First-principles data

Task: estimate the LDA (VWN) result for ZrAgZn (space group P-6m2) (remark: doubtful).
Answer: density of states N(E) averaged over approximately E_F ± 0.2 eV 0.617 states/eV per atom

Q: What does r²SCAN give for EuAg5 (space group F-43m)?
A: The density of states N(E) averaged over approximately E_F ± 0.2 eV is 0.761 states/eV per atom, the spin polarization around the Fermi energy is 54.35 % and the maximum site-projected spin moment is 6.539 Bohr magnetons.

Q: What does HSE06+D3(BJ) give for gray arsenic?
A: The density of states N(E) averaged over approximately E_F ± 0.2 eV is 0.030 states/eV per atom.

Q: What does rSCAN give for Mg2Sc2Ni (space group I4/mmm) (+2% biaxial strain in the (001) plane)?
A: The density of states N(E) averaged over approximately E_F ± 0.2 eV is 0.507 states/eV per atom.

Task: estimate the HSE06 result for SrAu2 (space group Fd-3m).
Answer: density of states N(E) averaged over approximately E_F ± 0.2 eV 0.577 states/eV per atom

Task: estimate the OFR2 result for VWRuC (space group P-6m2).
Answer: density of states N(E) averaged over approximately E_F ± 0.2 eV 0.612 states/eV per atom

Task: estimate the PBEsol+U result for YIr (space group P63/mmc) (on the lattice of LaIr) (remark: doubtful).
Answer: density of states N(E) averaged over approximately E_F ± 0.2 eV 0.959 states/eV per atom

Task: estimate the SOGGA11 result for Zr3ScAg4 (space group I4mm).
Answer: density of states N(E) averaged over approximately E_F ± 0.2 eV 0.654 states/eV per atom

Task: estimate the r²SCAN result for Nb2Ru (space group P-3m1) (on the lattice of Hf2Ru).
Answer: density of states N(E) averaged over approximately E_F ± 0.2 eV 0.451 states/eV per atom

Q: What does PBEsol give for MgPt2Zn (space group P4/mmm)?
A: The density of states N(E) averaged over approximately E_F ± 0.2 eV is 0.241 states/eV per atom, the G_VRH is 71.29 GPa, the Young's modulus E in the Hill approximation is 187.4 GPa, the single-crystal elastic constant C11 is 247.8 GPa, the single-crystal elastic constant C12 is 132.5 GPa and the single-crystal elastic constant C13 is 139.2 GPa.

Task: estimate the HISS+SOC result for BaCaIrAgN (space group Imma) (+1% biaxial strain in the (001) plane, other dimensions held).
Answer: density of states N(E) averaged over approximately E_F ± 0.2 eV 0.402 states/eV per atom, E_strained − E_unstrained 3.314 meV/atom and mean biaxial stress (tension positive) 2.324 GPa

Q: What does LDA give for vanadium diselenide (space group R3m) (at 1 GPa)?
A: The density of states N(E) averaged over approximately E_F ± 0.2 eV is 0.865 states/eV per atom, the mean Fermi velocity ⟨v_F⟩ is 1.984 10⁵ m/s, the spin polarization around the Fermi energy is -16.65 % and the maximum site-projected spin moment is 0.435 Bohr magnetons.